Calculated properties

rev-vdW-DF2 gives HCOOH* → HCOO* + H* on Cp-precovered Ru(10-15) (1.8 Cp/nm²) (surface cell area 1.69 nm²) (remark: not checked against measurements) a ΔE of reaction with adsorbates at infinite separation of -1.54 eV. RPBE ΔSCF on r2SCAN+rVV10 geometries predicts that a surface O atom (bonded to 3 Ir, and to Ge of the adsorbate; 0.1 Å above the adsorbate-free surface's top heavy atom) beside intact adsorbed GeCl4 on Ir(111), with a quarter layer of O in fcc hollows (2×2) (coverage 0.98 per nm²) (remark: its lab check passed, but had no case like this; at best metastable, as a reacted form is lower) has an O 1s core-level binding energy (CLBE, Fermi-level reference, aligned to one measured peak) of 530.73 eV. PBEsol ΔSCF on r2SCAN geometries predicts that Lu on Hf's site next to interstitial Cu in monoclinic HfO2 (P21/c) (charge -2, atom: Cu with 4 O at 1.96 to 2.38 Å, 4 Hf at 2.55 to 2.79 Å and 1 Lu at 2.60 Å, part of the defect) (remark: such values missed their lab check, which had only other elements) has a Cu 2p core-level shift with respect to Cu_Hf in the -3 charge state of 2.02 eV. PBE0-D3(BJ) on r2SCAN+rVV10 geometries gives the reaction Ta-O + H2S → Ta-SH + H-O of one molecule with one Ta-O bond in amorphous Ta2O5 (at one 1.94 Å bond picked for a low product, with the attacked Ta bonded to 6 O, and the leaving O to 2 Ta at an angle of 133° to the bond) (remark: a learned potential made the glass) a calculated HOMO–LUMO gap at Γ of the initial molecule-free cell of 5.48 eV and a calculated reactant-state energy gap of the cell at the Gamma point (molecule alongside) of 5.22 eV. HSE06 on r2SCAN geometries predicts that an O atom (bonded to 4 Zn; 2.64 Å from the defect) at an O vacancy holding one H (charge -1; as H on metal; the missing O was bonded to 2 Ga and 1 Zn; nearest metals Ga at 1.4 Å, Ga at 1.6 Å, Zn at 1.7 Å, Zn at 3.2 Å and Zn at 3.3 Å) in amorphous Ga-Zn mixed oxide with a molar Ga-to-Zn ratio of 1:5 (remark: such values missed their lab check; a learned potential made the glass; it may ionize in a larger cell; metals trap two of the electrons, and in HSE06 such forms are almost never as stable as charge +1) has a ¹⁷O quadrupolar coupling constant C_Q of 2.02 MHz. rev-vdW-DF2 gives an ordered monolayer of the sulfonic acid C10H5F17O3S (R-SO3H → RSO3* + ½ H2, R = 1H,1H,2H,2H-perfluorodecyl) on pristine Al(111) (remark: not checked against measurements; a thicker slab binds a little more weakly; a small difference, which magnifies errors) a grafting energy per additional molecule between grafting densities of 2.42 and 2.90 nm⁻² (negative = favourable) of -3.0 eV and a grafting energy per additional molecule between grafting densities of 2.90 and 3.63 nm⁻² (negative = favourable) of -3.4 eV. DFT (PBEsol) predicts that anatase TiO2 with 4 Sb for Ti and 1 Ti vacancy in 12 formula units (lowest arrangement found, stress-free, space group P1, the ideal anatase cell's axes a ≤ b) (remark: not checked against measurements; includes local shifts around the defects) has a mean polar off-centring of titanium along the a axis of 0.019 Å, an average polar displacement of Ti along b of 0.023 Å, an average polar shift of Ti in the c direction of 0.004 Å and a point-charge polarization with formal ionic charges of 3.0 μC/cm2. r2SCAN with HSE06 band edges predicts that C on O's site in Aurivillius-phase SrBi2Ta2O9 (Cmc21) (on the 8b site with 1 Ta neighbours at a mean 1.89 Å) (remark: a lower state may be missing) has an upper limit of the stable charge-state range of 6 e and a q_min (lowest stable charge state) of -2 e.